DFT results

Compound; Symmetry; Functional; θ_D^el [K]
LuCuCd intermetallic; #194; HSE06; 179.0
CsK2AgO2 (cesium potassium silver oxide); #139; PBEsol; 188.5